formula & system & method & remark & result \\
\hline
amorphous HfO$_{2}$ film on amorphous InGa$_{3}$Zn$_{2}$O$_{8}$ & interstitial H (charge +1; 5.7 Å into the amorphous HfO2 from the interface; nearest its centre are H at 0.0 Å, O at 1.0 Å and O at 1.8 Å) in a stack & PBEsol on HSE06 geometries & atoms' shifts narrowly missed their lab check; one small model of the interface; includes a wider rearrangement of the stack & defect-induced initial-state ΔE$_{B}$(Hf 4f) for one atom at a distance of 3.3 Å from the defect center 0.10 eV; defect-induced initial-state ΔE$_{B}$(O 1s) for one atom at a distance of 3.5 Å from the defect center 0.15 eV; defect-induced initial-state ΔE$_{B}$(O 1s) for one atom at a distance of 3.6 Å from the defect center 0.00 eV; defect-induced initial-state ΔE$_{B}$(O 1s) for one atom at a distance of 3.7 Å from the defect center 0.26 eV \\
W(110)/monoclinic HfO$_{2}$(010)/W(110) with an excess of 5.6 O atoms nm⁻² & O vacancy (1.9 Å into the monoclinic HfO2(010) from the electrode's outer plane; nearest its centre are Hf at 2.0 Å, Hf at 2.0 Å and W at 2.0 Å) in a stack & PBEsol on r2SCAN geometries & atoms' shifts narrowly missed their lab check; one small model of the interface & defect-induced initial-state Hf 4f binding-energy shift for one atom 2.0 Å from the defect center (lower-valued of 2 site types at that distance) 0.13 eV; defect-induced ΔE$_{B}$(Hf 4f) (initial state, one atom 2.0 Å from the defect center, higher of 2 distinct values there) 0.29 eV; defect-induced initial-state ΔE$_{B}$(W 4f) for one atom at a distance of 2.0 Å from the defect center -0.42 eV; defect-induced initial-state ΔE$_{B}$(O 1s) for one atom at a distance of 2.2 Å from the defect center 0.46 eV; defect-induced initial-state ΔE$_{B}$(O 1s) for one atom at a distance of 2.4 Å from the defect center 0.25 eV; defect-induced initial-state ΔE$_{B}$(O 1s) for one atom at a distance of 2.5 Å from the defect center 0.24 eV \\